{"formula": "ordered Hf₀.₅Zr₀.₅O₂", "sg": "Pc, #7", "case": "nitrogen–silicon defect pair (N_O–Si_Hf), polar orthorhombic phase, Hf and Zr in alternate (001) planes, charge -1, at a 4-fold site of O, C1 symmetry, local vibrational mode: the 3rd highest of 3", "xc": "r2SCAN meta-GGA", "share of the mode's kinetic energy (on an O 1.65 Å from the defect's Si)": 0.35, "share of the mode's kinetic energy (on an O 1.64 Å from the defect's Si)": 0.35, "share of the mode's kinetic energy (on the defect's N)": 0.14, "share of the mode's kinetic energy (on the defect's Si)": 0.08, "share of the mode's kinetic energy (on an O 1.74 Å from the defect's Si)": 0.05}
{"formula": "cubic boron monoarsenide", "case": "vacancy–hydrogen defect pair (V_As–Hᵢ), charge +1, C3v symmetry, local vibrational mode: the 3rd highest of 3 found about its light atoms, mostly of atoms other than the defect's H, in a phonon gap", "xc": "r2SCAN meta-GGA", "share of the mode's kinetic energy (on a B 1.20 Å from the defect's H)": 0.79, "share of the mode's kinetic energy (on the defect's H)": 0.07}
{"formula": "CuAu-I ordered InGaAs2", "sg": "P-4m2", "case": "Be on Ga's site next to interstitial H, In and Ga in alternate (001) planes (the real alloy is mostly random), charge 0, Cs symmetry, local vibrational mode: the 3rd highest of 6", "xc": "r2SCAN meta-GGA", "remark": "the cell may be too small; less sure, as it changed much with one k-point", "share of the mode's kinetic energy (on the defect's Be)": 0.89, "share of the mode's kinetic energy (on the defect's H)": 0.04, "share of the mode's kinetic energy (on an As 2.25 Å from the defect's Be, the higher in share of 2 such)": 0.03, "share of the mode's kinetic energy (on an As 2.25 Å from the defect's Be, the lower in share of 2 such)": 0.03, "angle of the motion from the c axis (for the defect's Be) [degrees]": 90}
{"formula": "gallium mononitride (GaN)", "case": "boron–vacancy defect pair (B_Ga–V_Ga), charge 0, C1 symmetry, local vibrational mode: the 3rd highest of 6, in a phonon gap", "xc": "r2SCAN meta-GGA", "remark": "the ground state's spin is unsure", "share of the mode's kinetic energy (on an N 1.65 Å from the defect's B, the higher in share of 2 such)": 0.20, "share of the mode's kinetic energy (on an N 1.59 Å from the defect's B)": 0.18, "share of the mode's kinetic energy (on an N 1.65 Å from the defect's B, the lower in share of 2 such)": 0.17, "share of the mode's kinetic energy (on the defect's B)": 0.15, "share of the mode's kinetic energy (on an N 1.67 Å from the defect's B)": 0.15}
{"formula": "zinc-blende CdTe", "sg": "F-43m", "case": "Ag on Cd's site next to Na on Cd's site, charge 0, Cs symmetry, local vibrational mode: the highest of 4 found about its light atoms", "xc": "r2SCAN meta-GGA", "remark": "may lie within the host's longitudinal optical band", "share of the mode's kinetic energy (on the defect's Na)": 0.31, "share of the mode's kinetic energy (on a Cd 3.35 Å from the defect's Na, the higher in share of 2 such)": 0.15, "share of the mode's kinetic energy (on a Cd 3.35 Å from the defect's Na, the lower in share of 2 such)": 0.14, "share of the mode's kinetic energy (on a Te 3.12 Å from the defect's Na, the higher in share of 2 such)": 0.08, "share of the mode's kinetic energy (on a Te 3.12 Å from the defect's Na, the lower in share of 2 such)": 0.07, "share of the mode's kinetic energy (on a nearby Te)": 0.06}
{"formula": "2H-moly disulfide", "case": "nitrogen–tungsten defect pair (N_S–W_Mo), 2H polytype, at the measured lattice, charge 0, Cs symmetry, local vibrational mode: the 2nd highest of 3", "xc": "r2SCAN meta-GGA", "share of the mode's kinetic energy (on the defect's N)": 0.91, "share of the mode's kinetic energy (on a Mo 2.02 Å from the defect's N, the higher in share of 2 such)": 0.03, "share of the mode's kinetic energy (on a Mo 2.02 Å from the defect's N, the lower in share of 2 such)": 0.02, "angle of the motion from the c axis (for the defect's N) [degrees]": 61}
{"formula": "magnesium monoxide (MgO)", "case": "boron–boron defect pair (B_Mg–B_Mg), charge -1, C2v symmetry, local vibrational mode: the 5th highest of 5, mostly of atoms other than the defect's B and B", "xc": "r2SCAN meta-GGA", "remark": "may lie within the host's longitudinal optical band", "share of the mode's kinetic energy (on an O 1.45 Å from the defect's B, the higher in share of 2 such)": 0.06, "share of the mode's kinetic energy (on an O 1.45 Å from the defect's B, the lower in share of 2 such)": 0.06, "share of the mode's kinetic energy (on a Mg 2.38 Å from the defect's B)": 0.02}
{"formula": "hexagonal La2O3", "sg": "P-3m1", "case": "Sr on La's site next to interstitial H, charge 0, C1 symmetry, local vibrational mode: the 3rd highest of 3, a bend or wag of H across its bond to O", "xc": "r2SCAN meta-GGA", "remark": "may lie within the host's longitudinal optical band", "share of the mode's kinetic energy (on the defect's H)": 0.65, "share of the mode's kinetic energy (on an O 0.97 Å from the defect's H)": 0.06, "share of the mode's kinetic energy (on a nearby O)": 0.04, "angle of the motion from the c axis (for the defect's H) [degrees]": 54}
{"formula": "monoclinic HfO2", "sg": "P21/c", "case": "La on Hf's site next to interstitial H, charge -2, C1 symmetry, local vibrational mode: the highest of 3", "xc": "r2SCAN meta-GGA", "share of the mode's kinetic energy (on the defect's H)": 0.97}
{"formula": "2H-tungsten(IV) selenide", "case": "phosphorus–rhenium defect pair (P_Se–Re_W), 2H polytype, at the measured lattice, charge 0, Cs symmetry, local vibrational mode: the 2nd highest of 3", "xc": "r2SCAN meta-GGA", "share of the mode's kinetic energy (on the defect's P)": 0.88, "share of the mode's kinetic energy (on a W 2.43 Å from the defect's P, the higher in share of 2 such)": 0.06, "share of the mode's kinetic energy (on a W 2.43 Å from the defect's P, the lower in share of 2 such)": 0.04, "angle of the motion from the c axis (for the defect's P) [degrees]": 87}
{"formula": "monoclinic ZrO2", "sg": "P21/c", "case": "Ge on Zr's site next to Si on Zr's site, charge +1, C1 symmetry, local vibrational mode: the 3rd highest of 3", "xc": "r2SCAN meta-GGA", "remark": "may lie within the host's longitudinal optical band", "share of the mode's kinetic energy (on the defect's Si)": 0.37, "share of the mode's kinetic energy (on an O 1.68 Å from the defect's Si, the higher in share of 2 such)": 0.25, "share of the mode's kinetic energy (on an O 1.68 Å from the defect's Si, the lower in share of 2 such)": 0.20, "share of the mode's kinetic energy (on an O 1.64 Å from the defect's Si)": 0.05}
{"formula": "indium monophosphide (InP)", "case": "phosphorus–sulfur defect pair (P_In–S_P), charge +1, C3v symmetry, local vibrational mode: the 3rd highest of 6 found about its light atoms, 2-fold degenerate, in a phonon gap", "xc": "r2SCAN meta-GGA", "remark": "further local modes may be missing", "share of the mode's kinetic energy (on the defect's S)": 0.20, "share of the mode's kinetic energy (on a P 2.27 Å from the defect's P, the highest in share of 3 such)": 0.09, "share of the mode's kinetic energy (on a P 2.27 Å from the defect's P, the 2nd highest in share of 3 such)": 0.09, "share of the mode's kinetic energy (on a P 2.27 Å from the defect's P, the 3rd highest in share of 3 such)": 0.08, "share of the mode's kinetic energy (on a nearby P, the higher in share of 2 such)": 0.04, "share of the mode's kinetic energy (on a nearby P, the lower in share of 2 such)": 0.04}
{"formula": "gallium monoarsenide (GaAs)", "case": "beryllium–oxygen defect pair (Be_Ga–O_As), charge 0, C3v symmetry, local vibrational mode: the 3rd highest of 3, shared by the defect's O and Be", "xc": "r2SCAN meta-GGA", "share of the mode's kinetic energy (on a Ga 2.02 Å from the defect's O, the 3rd highest in share of 3 such)": 0.02, "share of the mode's kinetic energy (on an As 2.21 Å from the defect's Be, the 3rd highest in share of 3 such)": 0.02, "angle of the motion from a ⟨111⟩ direction (for the defect's Be) [degrees]": 0}
{"formula": "alpha-quartz germanium(IV) oxide", "case": "fluorine–silicon defect pair (F_O–Si_Ge), charge +1, C1 symmetry, local vibrational mode: the 4th highest of 9, in a phonon gap", "xc": "r2SCAN meta-GGA", "share of the mode's kinetic energy (on the defect's Si)": 0.33, "share of the mode's kinetic energy (on an O 1.62 Å from the defect's Si, the highest in share of 3 such)": 0.31, "share of the mode's kinetic energy (on a nearby Ge, the higher in share of 2 such)": 0.10, "share of the mode's kinetic energy (on an O 1.62 Å from the defect's Si, the 2nd highest in share of 3 such)": 0.09, "share of the mode's kinetic energy (on a nearby Ge, the lower in share of 2 such)": 0.05, "share of the mode's kinetic energy (on an O 1.62 Å from the defect's Si, the 3rd highest in share of 3 such)": 0.05}
{"formula": "aluminium arsenide (AlAs)", "case": "oxygen–silicon defect pair (O_As–Si_Al), charge 0, C3v symmetry, local vibrational mode: the 5th highest of 8, shared by the defect's O and Si, in a phonon gap", "xc": "r2SCAN meta-GGA", "share of the mode's kinetic energy (on the defect's O)": 0.34, "share of the mode's kinetic energy (on the defect's Si)": 0.33, "share of the mode's kinetic energy (on an Al 1.90 Å from the defect's O, the highest in share of 3 such)": 0.04, "share of the mode's kinetic energy (on an Al 1.90 Å from the defect's O, the 2nd highest in share of 3 such)": 0.04, "share of the mode's kinetic energy (on an Al 1.90 Å from the defect's O, the 3rd highest in share of 3 such)": 0.03, "angle of the motion from a ⟨111⟩ direction (for the defect's O) [degrees]": 0}
{"formula": "zinc telluride (ZnTe)", "case": "chlorine–phosphorus defect pair (Cl_Te–P_Te), charge 0, Cs symmetry, local vibrational mode: the 6th highest of 9, mostly of atoms other than the defect's P and Cl, in a phonon gap", "xc": "r2SCAN meta-GGA", "share of the mode's kinetic energy (on the defect's Cl)": 0.02, "share of the mode's kinetic energy (on a Zn 2.62 Å from the defect's Cl)": 0.02, "share of the mode's kinetic energy (on a Zn 2.56 Å from the defect's Cl)": 0.02, "share of the mode's kinetic energy (on a Zn 2.61 Å from the defect's Cl)": 0.02}